Within optB88-vdW//rev-vdW-DF2, the reaction Al(N(CH3)2)3* → Al(N(CH3)2)2* + N(CH3)2* on Al/Cu-terminated θ-CuAl2(101) (remark: this method puts whole depositions too far uphill) is found to have an energy of reaction with all species adsorbed separately of 0.11 eV.
The reaction Zr-O + HBr → Zr-Br + H-O of one molecule with one Zr-O bond in ZrO2 (amorphous) (single typical site: bond length 2.05 Å, Zr under attack with 7 O neighbors, departing O with 3 Zr neighbors and angles to the bond of 98° and 140°) was studied in PBE0-D3(BJ) on r2SCAN+rVV10 geometries (remark: the same calculation in r2SCAN+rVV10 missed its lab check on reaction energies; a learned potential made the glass; other bonds change too; the search is unsure in glasses with a metal; the molecule falls apart with no barrier; the attacked bond doesn't fully break; includes a lasting rearrangement of the glass), where its E(product) − E(empty glass) − E(free molecule) equals 1.62 eV.
The reaction O-H* + (O)2Ti(NMe2)2* → (O)3Ti(NMe2)* + HNMe2 (later ligand exchange; following O-H* + Ti(NMe2)4 → O-Ti(NMe2)3* + HNMe2 and then O-H* + O-Ti(NMe2)3* → (O)2Ti(NMe2)2* + HNMe2; the grafted Ti is bonded to two O of the surface) on OH-terminated anatase TiO2(001) with 4.7 terminal OH groups per nm² (lateral cell area of 1.28 nm²) was studied in r2SCAN+rVV10 (remark: not checked against measurements; other bonds change too; the proton has already passed before the step; the starting fragment isn't quite the equation's), where its ΔE_rxn (separated products) equals 0.62 eV, its energy change of reaction up to the adsorbed products equals -0.88 eV and its E_des (product) equals 1.50 eV.
Within PBE0-D3(BJ) on r2SCAN+rVV10 geometries, the reaction As-As + HCl → As-Cl + H-As of one molecule with one As-As bond in As2Se3 (amorphous) (averaged over 3 representative bonds) (remark: the same calculation in r2SCAN+rVV10 missed its lab check on reaction energies; a learned potential made the glass; many such bonds gave no path; at some sites the attacked bond doesn't fully break) is found to have an E(product) − E(empty glass) − E(free molecule) of 0.24 eV.
Within r2SCAN+rVV10//rev-vdW-DF2, the reaction HMe-amd* → Me-amd* + H* on Al-terminated NiAl(100) (HMe-amd: N,N'-dimethylacetamidine, Me-amd: N,N'-dimethylacetamidinate) (remark: not checked against measurements) is found to have an energy of reaction with all species adsorbed separately of -0.19 eV.
the reaction Hf(CH3O)(MeCp)2(CH3)* + H* → Hf(MeCp)2(CH3)* + CH3OH* on Si-terminated HfSi(210) (axes b < c < a) was studied in optB88-vdW//rev-vdW-DF2 (remark: this method puts whole depositions too far uphill), where its energy of reaction with all species adsorbed separately equals 0.71 eV.
Within RPBE//rev-vdW-DF2, the elementary step MoF6(ads) + SiCl3(ads) → MoF5(ads) + SiCl3F(ads) on Mo/Si-terminated tetragonal MoSi2(110) (remark: this method puts whole depositions too far uphill) is found to have an energy of reaction with all species adsorbed separately of -1.56 eV.
the reaction CH3O* → HCHO* + H* on Si-terminated Mo5Si3(110) was studied in r2SCAN+rVV10//rev-vdW-DF2 (remark: not checked against measurements), where its energy of reaction with all species adsorbed separately equals -0.07 eV.